Simulation summary

Task: estimate the r2SCAN on HSE06 geometries result for antisite nitrogen on the gallium sublattice (N_Ga) in gallium nitride (GaN) (charge -2, spin 1, about C1 symmetry, nucleus: Ga with 4 N at 1.91 to 1.95 Å, 4.51 Å from the atom with the most spin) (remark: the state is in doubt; the ground state is unsure).
Answer: CQ(⁶⁹Ga) 8.10 MHz and Voronoi spin population of the atom 0.003 electrons